{"compound": "tetragonal perovskite BaTiO₃", "system": "As substituting for O, at the 1b Wyckoff position with 2 Ti nearest neighbours, average distance 2.05 Å", "method": "r2SCAN with HSE06 band edges", "remark": "the perfect host is probably unstable at 0 K; a charge may not be stable; this method missed its lab check on levels", "ZPL position for hole capture by a center of charge -1 [eV]": 2.36, "Franck–Condon shift for hole capture at charge -1 [eV]": 0.68, "mean phonon energy ħω for hole capture at q = -1 [meV]": 61, "lower limit of the Huang-Rhys parameter for hole capture at q = -1": 11.1, "classical activation energy for non-radiative capture of a hole by the defect with charge -1 [eV]": 1.04, "300 K emission peak width (FWHM) for capture of a VBM hole by the -1 charge state [eV]": 0.53}
{"compound": "hexagonal CdSe", "system": "Cr substituting for Cd", "method": "HSE06", "remark": "this method missed its lab check on levels", "zero-phonon line (ZPL) for electron capture at q = +1 [eV]": 1.18, "E_rel (e⁻ capture at q = +1) [eV]": 0.37, "⟨ħω⟩ (e⁻ capture, initial q = +1) [meV]": 22, "lower limit of the Huang-Rhys parameter for electron capture at q = +1": 16.7, "classical energy barrier to non-radiative electron capture by the defect in charge state +1 [eV]": 0.45, "emission maximum assuming radiative electron capture by a center of charge +1 [eV]": 0.81}
{"compound": "baddeleyite (ZrO₂)", "system": "F substituting for O, substitutional on Wyckoff letter e (multiplicity 4), CN(Zr) = 3, CN(O) = 1, overall mean neighbour distance 2.21 Å", "method": "r2SCAN with HSE06 band edges + a polaron self-interaction correction", "remark": "this method missed its lab check on levels", "ZPL position for hole capture by a center of charge 0 [eV]": 4.80, "Franck–Condon shift for hole capture at charge 0 [eV]": 0.70, "mean phonon energy ħω for hole capture at q = 0 [meV]": 69, "lower limit of the Huang-Rhys parameter for hole capture at q = 0": 10.1, "classical activation energy for non-radiative capture of a hole by the defect with charge 0 [eV]": 6.01, "300 K emission peak width (FWHM) for capture of a VBM hole by the 0 charge state [eV]": 0.56}
{"compound": "3C-SiC", "system": "Ba substituting for Si", "method": "DD-RSH-CAM", "ZPL position for hole capture by a center of charge 0 [eV]": 1.47, "Franck–Condon shift for hole capture at charge 0 [eV]": 0.45, "mean phonon energy ħω for hole capture at q = 0 [meV]": 73, "lower limit of the Huang-Rhys parameter for hole capture at q = 0": 6.2, "classical activation energy for non-radiative capture of a hole by the defect with charge 0 [eV]": 0.56, "luminescence peak if a centre of charge 0 captures a hole radiatively [eV]": 1.01}
{"compound": "Pb2ZrTiO6", "space_group": "R3m", "system": "interstitial P", "method": "r2SCAN with HSE06 band edges", "remark": "a lower state may be missing", "zero-phonon line (ZPL) for electron capture at q = +4 [eV]": 2.28, "E_rel (e⁻ capture at q = +4) [eV]": 1.47, "PL band width W(300 K) for electron capture by the +4 state [eV]": 0.70}
{"compound": "2H-MoS₂", "system": "Sb substituting for Mo", "method": "r2SCAN+rVV10 with HSE06 band edges", "remark": "this method missed its lab check on levels", "zero-phonon line (ZPL) for electron capture at q = 0 [eV]": 1.15, "E_rel (e⁻ capture at q = 0) [eV]": 0.04, "PL band width W(300 K) for electron capture by the 0 state [eV]": 0.11}
{"compound": "HfSiO₄", "space_group": "I4₁/amd", "system": "B substituting for Si", "method": "r2SCAN with HSE06 band edges + a polaron self-interaction correction", "remark": "a charge may not be stable; this method missed its lab check on levels", "zero-phonon line (ZPL) for electron capture at q = 0 [eV]": 5.69, "E_rel (e⁻ capture at q = 0) [eV]": 1.26, "⟨ħω⟩ (e⁻ capture, initial q = 0) [meV]": 73, "lower limit of the Huang-Rhys parameter for electron capture at q = 0": 17.4, "classical energy barrier to non-radiative electron capture by the defect in charge state 0 [eV]": 3.87, "PL band width W(300 K) for electron capture by the 0 state [eV]": 0.76}
{"compound": "zinc blende Ge₀.₅Si₀.₅", "space_group": "F4̄3m", "system": "Cr substituting for Si", "method": "DD-RSH-CAM", "remark": "may be too deep; this method missed its lab check on levels", "ZPL position for hole capture by a center of charge -1 [eV]": 0.61}
{"compound": "cubic AlP", "system": "Fe interstitial defect", "method": "DD-RSH-CAM", "remark": "a lower state may be missing; this method missed its lab check on levels", "ZPL position for hole capture by a center of charge +1 [eV]": 1.46, "Franck–Condon shift for hole capture at charge +1 [eV]": 0.25, "mean phonon energy ħω for hole capture at q = +1 [meV]": 43, "lower limit of the Huang-Rhys parameter for hole capture at q = +1": 5.8, "classical activation energy for non-radiative capture of a hole by the defect with charge +1 [eV]": 1.47, "luminescence peak if a centre of charge +1 captures a hole radiatively [eV]": 1.21}
{"compound": "bromellite (BeO)", "system": "Zr substituting for Be", "method": "r2SCAN with HSE06 band edges", "remark": "an unsure finite-size correction", "ZPL position for hole capture by a center of charge +1 [eV]": 5.19, "Franck–Condon shift for hole capture at charge +1 [eV]": 1.13, "mean phonon energy ħω for hole capture at q = +1 [meV]": 103, "lower limit of the Huang-Rhys parameter for hole capture at q = +1": 10.9, "classical activation energy for non-radiative capture of a hole by the defect with charge +1 [eV]": 3.66, "300 K emission peak width (FWHM) for capture of a VBM hole by the +1 charge state [eV]": 0.82}
{"compound": "trigonal YOF", "system": "H substituting for F", "method": "HSE06", "remark": "a charge may not be stable; the carriers may be the host's own", "ZPL position for hole capture by a center of charge -1 [eV]": 6.16, "Franck–Condon shift for hole capture at charge -1 [eV]": 1.21, "mean phonon energy ħω for hole capture at q = -1 [meV]": 63, "lower limit of the Huang-Rhys parameter for hole capture at q = -1": 19.1, "classical activation energy for non-radiative capture of a hole by the defect with charge -1 [eV]": 5.08, "luminescence peak if a centre of charge -1 captures a hole radiatively [eV]": 4.95}
{"compound": "sinoite (Si₂ON₂)", "system": "Cr substituting for Si", "method": "DD-RSH-CAM", "remark": "this method missed its lab check on levels", "zero-phonon line (ZPL) for electron capture at q = 0 [eV]": 4.60, "E_rel (e⁻ capture at q = 0) [eV]": 1.36, "⟨ħω⟩ (e⁻ capture, initial q = 0) [meV]": 112, "lower limit of the Huang-Rhys parameter for electron capture at q = 0": 12.1, "classical energy barrier to non-radiative electron capture by the defect in charge state 0 [eV]": 1.94, "emission maximum assuming radiative electron capture by a center of charge 0 [eV]": 3.24}
{"compound": "MgAl₂O₄ spinel", "system": "Mo substituting for Mg", "method": "r2SCAN with HSE06 band edges", "ZPL position for hole capture by a center of charge +1 [eV]": 4.18, "Franck–Condon shift for hole capture at charge +1 [eV]": 1.37, "mean phonon energy ħω for hole capture at q = +1 [meV]": 84, "lower limit of the Huang-Rhys parameter for hole capture at q = +1": 16.4, "classical activation energy for non-radiative capture of a hole by the defect with charge +1 [eV]": 1.44, "300 K emission peak width (FWHM) for capture of a VBM hole by the +1 charge state [eV]": 0.83}
{"compound": "In4AsP3", "space_group": "P-43m", "system": "interstitial Mo, an ordered alloy", "method": "HSE06", "remark": "a lower state may be missing; a charge may not be stable; this method missed its lab check on levels", "ZPL position for hole capture by a center of charge +1 [eV]": 0.78, "Franck–Condon shift for hole capture at charge +1 [eV]": 0.17, "mean phonon energy ħω for hole capture at q = +1 [meV]": 22, "lower limit of the Huang-Rhys parameter for hole capture at q = +1": 7.8, "classical activation energy for non-radiative capture of a hole by the defect with charge +1 [eV]": 0.56, "luminescence peak if a centre of charge +1 captures a hole radiatively [eV]": 0.61}
{"compound": "rutile GeO2", "space_group": "P42/mnm", "system": "interstitial N", "method": "DD-RSH-CAM", "remark": "a lower state may be missing; this method missed its lab check on levels", "ZPL position for hole capture by a center of charge 0 [eV]": 2.65, "Franck–Condon shift for hole capture at charge 0 [eV]": 1.68, "mean phonon energy ħω for hole capture at q = 0 [meV]": 100, "lower limit of the Huang-Rhys parameter for hole capture at q = 0": 16.7, "classical activation energy for non-radiative capture of a hole by the defect with charge 0 [eV]": 0.14}
{"compound": "cubic Y2O3", "space_group": "Ia-3", "system": "Ti on Y's site, on the 8a site with 6 O neighbours at a mean 2.28 Å", "method": "r2SCAN with HSE06 band edges", "remark": "this method missed its lab check on levels", "ZPL position for hole capture by a center of charge 0 [eV]": 3.98, "Franck–Condon shift for hole capture at charge 0 [eV]": 1.09, "mean phonon energy ħω for hole capture at q = 0 [meV]": 62, "lower limit of the Huang-Rhys parameter for hole capture at q = 0": 17.4, "classical activation energy for non-radiative capture of a hole by the defect with charge 0 [eV]": 1.93, "300 K emission peak width (FWHM) for capture of a VBM hole by the 0 charge state [eV]": 0.67}
{"compound": "alpha-Al2O3", "space_group": "R-3c", "system": "Y on Al's site", "method": "r2SCAN with HSE06 band edges + a polaron self-interaction correction", "zero-phonon line (ZPL) for electron capture at q = +1 [eV]": 6.91, "E_rel (e⁻ capture at q = +1) [eV]": 1.57, "⟨ħω⟩ (e⁻ capture, initial q = +1) [meV]": 83, "lower limit of the Huang-Rhys parameter for electron capture at q = +1": 19.0, "classical energy barrier to non-radiative electron capture by the defect in charge state +1 [eV]": 4.52, "PL band width W(300 K) for electron capture by the +1 state [eV]": 0.89}
{"compound": "anatase TiO₂", "system": "Y substituting for Ti", "method": "DD-RSH-CAM", "remark": "this method missed its lab check on levels", "zero-phonon line (ZPL) for electron capture at q = 0 [eV]": 2.92, "E_rel (e⁻ capture at q = 0) [eV]": 1.65, "⟨ħω⟩ (e⁻ capture, initial q = 0) [meV]": 58, "lower limit of the Huang-Rhys parameter for electron capture at q = 0": 28.7, "classical energy barrier to non-radiative electron capture by the defect in charge state 0 [eV]": 0.24, "emission maximum assuming radiative electron capture by a center of charge 0 [eV]": 1.27}
{"compound": "β-Si3N4", "space_group": "P63/m", "system": "Ag on Si's site", "method": "HSE06", "ZPL position for hole capture by a center of charge -3 [eV]": 3.19, "Franck–Condon shift for hole capture at charge -3 [eV]": 0.74, "mean phonon energy ħω for hole capture at q = -3 [meV]": 85, "lower limit of the Huang-Rhys parameter for hole capture at q = -3": 8.8, "classical activation energy for non-radiative capture of a hole by the defect with charge -3 [eV]": 2.01, "luminescence peak if a centre of charge -3 captures a hole radiatively [eV]": 2.44}
{"compound": "GaAl7N8", "space_group": "Cm", "system": "P on N's site, an ordered alloy, on the 2a site with 3 Al + 1 Ga neighbours at a mean 1.91 Å", "method": "DD-RSH-CAM", "zero-phonon line (ZPL) for electron capture at q = +1 [eV]": 4.60, "E_rel (e⁻ capture at q = +1) [eV]": 0.69, "⟨ħω⟩ (e⁻ capture, initial q = +1) [meV]": 69, "lower limit of the Huang-Rhys parameter for electron capture at q = +1": 9.9, "classical energy barrier to non-radiative electron capture by the defect in charge state +1 [eV]": 5.56, "emission maximum assuming radiative electron capture by a center of charge +1 [eV]": 3.91}
{"compound": "bixbyite In₂O₃", "space_group": "Ia3̄", "system": "Sr substituting for In, site 8a, first coordination shell 6 × O, average site–O distance 2.18 Å", "method": "DD-RSH-CAM", "remark": "this method missed its lab check on levels", "zero-phonon line (ZPL) for electron capture at q = 0 [eV]": 2.01, "E_rel (e⁻ capture at q = 0) [eV]": 1.42, "⟨ħω⟩ (e⁻ capture, initial q = 0) [meV]": 42, "lower limit of the Huang-Rhys parameter for electron capture at q = 0": 33.6, "classical energy barrier to non-radiative electron capture by the defect in charge state 0 [eV]": 0.06}
{"compound": "ordered ZnSe₀.₂₅S₀.₇₅", "space_group": "P4̄3m", "system": "Sb substituting for Se, ordered alloy", "method": "DD-RSH-CAM", "remark": "this method missed its lab check on levels", "zero-phonon line (ZPL) for electron capture at q = 0 [eV]": 1.94, "E_rel (e⁻ capture at q = 0) [eV]": 0.45, "⟨ħω⟩ (e⁻ capture, initial q = 0) [meV]": 28, "lower limit of the Huang-Rhys parameter for electron capture at q = 0": 16.3, "classical energy barrier to non-radiative electron capture by the defect in charge state 0 [eV]": 1.23, "emission maximum assuming radiative electron capture by a center of charge 0 [eV]": 1.49}
{"compound": "ScAl7N8", "space_group": "Cm", "system": "C on Al's site, an ordered alloy, on the 2a site with 4 N neighbours at a mean 1.91 Å", "method": "r2SCAN with HSE06 band edges", "remark": "this method missed its lab check on levels", "ZPL position for hole capture by a center of charge -1 [eV]": 3.25, "Franck–Condon shift for hole capture at charge -1 [eV]": 1.02, "mean phonon energy ħω for hole capture at q = -1 [meV]": 101, "classical activation energy for non-radiative capture of a hole by the defect with charge -1 [eV]": 1.21, "300 K emission peak width (FWHM) for capture of a VBM hole by the -1 charge state [eV]": 0.77}
{"compound": "cubic CeO₂", "system": "W interstitial defect", "method": "r2SCAN with HSE06 band edges", "remark": "a lower state may be missing; an unsure finite-size correction; a charge may not be stable", "ZPL position for hole capture by a center of charge +3 [eV]": 1.90, "Franck–Condon shift for hole capture at charge +3 [eV]": 0.45, "mean phonon energy ħω for hole capture at q = +3 [meV]": 52, "lower limit of the Huang-Rhys parameter for hole capture at q = +3": 8.6, "classical activation energy for non-radiative capture of a hole by the defect with charge +3 [eV]": 1.16, "300 K emission peak width (FWHM) for capture of a VBM hole by the +3 charge state [eV]": 0.41}